First-principles data

Crystal & Case & Method & Remark & Total electron-impact ionization cross section Q$_{ion}$(100 eV) [Å²] & Total electron-impact ionization cross section Q$_{ion}$(200 eV) [Å²] & Total electron-impact ionization cross section Q$_{ion}$(500 eV) [Å²] & Total electron-impact ionization cross section Q$_{ion}$(1000 eV) [Å²] \\
\hline
gaseous IF & name: iodine monofluoride & binary-encounter-Bethe (BEB) theory on G0W0 levels//ωB97X-D3(BJ) & not checked against measurements & 5.76 & 4.59 & 2.73 & 1.66 \\
gaseous c-C4H8 & name: cyclobutane & binary-encounter-Bethe (BEB) theory on G0W0 levels//ωB97X-D3(BJ) & not checked against measurements & 10.9 & 8.60 & 5.00 & 3.02 \\
gaseous CrO2 & name: chromium dioxide & binary-encounter-Bethe (BEB) theory on G0W0 levels//ωB97X-D3(BJ) & not checked against measurements & 7.14 & 6.28 & 4.04 & 2.55 \\
gaseous BiF4 & name: bismuth tetrafluoride & binary-encounter-Bethe (BEB) theory on G0W0 levels//ωB97X-D3(BJ) & not checked against measurements & 8.45 & 7.62 & 4.97 & 3.15 \\
gaseous HfCl4(OH2) & name: aquatetrachlorohafnium & binary-encounter-Bethe (BEB) theory on G0W0 levels//ωB97X-D3(BJ) & not checked against measurements & 19.3 & 15.1 & 8.74 & 5.26 \\
gaseous TMCTS & name: 2,4,6,8-tetramethylcyclotetrasiloxane & binary-encounter-Bethe (BEB) theory on G0W0 levels//ωB97X-D3(BJ) & not checked against measurements & 30.7 & 24.5 & 14.4 & 8.77 \\
gaseous CH2CN & name: cyanomethyl radical & binary-encounter-Bethe (BEB) theory on G0W0 levels//ωB97X-D3(BJ) & not checked against measurements & 5.78 & 4.70 & 2.80 & 1.71 \\
gaseous CH3Cl & name: chloromethane & binary-encounter-Bethe (BEB) theory on G0W0 levels//ωB97X-D3(BJ) & not checked against measurements & 6.40 & 4.96 & 2.85 & 1.71 \\
gaseous PH2Br & name: bromophosphine & binary-encounter-Bethe (BEB) theory on G0W0 levels//ωB97X-D3(BJ) & not checked against measurements & 8.21 & 6.05 & 3.35 & 1.98 \\